First-principles data

At the hybrid DFT (HSE06) level, a neutral vanadium monovacancy (v_V) (12-fold site) in orthorhombic TiVCSi (No. 25) (32-atom host supercell) (remark: doubtful: the average over energy may be far from the value at the Fermi level itself, and can even change the other way) shows a DOS within ~0.4 eV of EF of 0.434 states/eV per atom.
According to r²SCAN+D3(BJ)-ATM, a neutral Rh vacancy in IrRh (R-3m) (32-atom cell) has a DOS within ~0.4 eV of EF of 1.116 states/eV per atom.
At the DFT (PBEsol) level, a hafnium-for-scandium substitution (Hf_Sc) in monoclinic ScSi₂ (No. 15) (1 of 16 replaced) shows a DOS within ~0.4 eV of EF of 0.379 states/eV per atom.
According to rev-vdW-DF2, Sr6AuN (C2/m) has a DOS within ~0.4 eV of EF of 0.772 states/eV per atom.
According to TM, a lead-for-tantalum substitution (Pb_Ta) in tetragonal TaW (No. 129) (1 of 16 replaced) has a DOS within ~0.4 eV of EF of 0.709 states/eV per atom.
According to r²SCAN+SOC, a gallium-for-indium substitution (Ga_In) in cubic ScRhCoIn (No. 216) (1 of 8 replaced) has a DOS within ~0.4 eV of EF of 0.385 states/eV per atom.
At the DFT-LDA level, Au substituting for Ni (next to 2 Co, 3 Ni and 6 Si) in Co3Ni3Si4 (Pmm2) (1 in 12) shows a DOS within ~0.4 eV of EF of 0.780 states/eV per atom, a spin polarisation in the vicinity of the Fermi level of -10.11 %, a total magnetic moment per cell of 2.812 μB and a largest local spin magnetic moment μ_spin of 0.431 μB.
According to DFT (PBEsol), a neutral O interstitial in CaLa2SbN (P4/mmm) (30-atom cell) has a DOS within ~0.4 eV of EF of 0.620 states/eV per atom.
According to DFT-LDA, orthorhombic Co₂PtCu₂Al₃ (No. 25) has a DOS within ~0.4 eV of EF of 0.495 states/eV per atom.
At the DFT (r2SCAN) level, orthorhombic ZrSc₂RhCu₂Al₃ (No. 38) shows a DOS within ~0.4 eV of EF of 0.623 states/eV per atom and an enthalpy of mixing ΔH_mix from the P6̄2m end members Zr₃RhCu₂Al₃ and Sc₃RhCu₂Al₃ of 12.75 meV/atom.
At the DFT (r2SCAN) level, orthorhombic CaLaFe₂O₆ (No. 31) shows a DOS within ~0.4 eV of EF of 0.218 states/eV per atom, a spin polarisation in the vicinity of the Fermi level of 2.72 % and a largest local spin magnetic moment μ_spin of 3.655 μB.
At the SOGGA level, a sulfur-for-nitrogen substitution (S_N) in trigonal Mn₆CN₂ (No. 162) (1 of 6 replaced) shows a DOS within ~0.4 eV of EF of 0.790 states/eV per atom, a spin polarisation in the vicinity of the Fermi level of 8.02 %, a total magnetic moment per cell of 38.09 μB and a largest local spin magnetic moment μ_spin of 2.215 μB.
According to r²SCAN+SOC, hexagonal W₂MoCrN₄ (No. 187) has a DOS within ~0.4 eV of EF of 0.533 states/eV per atom.
At the DFT (r2SCAN) level, a rhodium-for-vanadium substitution (Rh_V) in L12 VPd₃ (1 of 8 replaced) shows a DOS within ~0.4 eV of EF of 0.969 states/eV per atom, a spin polarisation in the vicinity of the Fermi level of 35.34 % and a largest local spin magnetic moment μ_spin of 1.899 μB.
At the DFT (PBEsol) level, a neutral chromium-on-vanadium antisite (Cr_V) (next to 4 Cr, 1 Mn and 9 V) in tetragonal V₄CrMn (No. 123) (24-atom host supercell) shows a DOS within ~0.4 eV of EF of 0.828 states/eV per atom.
At the r²SCAN+rVV10 level, tetragonal Mg₃HfZr₁₂ (No. 123) shows a DOS within ~0.4 eV of EF of 1.050 states/eV per atom.